DFT results

## silver tantalate (AgTaO₃) in R3̄c
the study of doping limits (r2SCAN, against HSE06's band edges) results
VBM-referenced Fermi energy at the hole-doping limit: 1.00 eV
depth of the n-type pinning level below the bottom of the conduction band: 1.72 eV

## Ba₄Sb₂Te in I4̄2d
the study of doping limits (r2SCAN+rVV10, against HSE06's band edges) results
VBM-referenced Fermi energy at the hole-doping limit: 0.01 eV
depth of the n-type pinning level below the bottom of the conduction band: 0.25 eV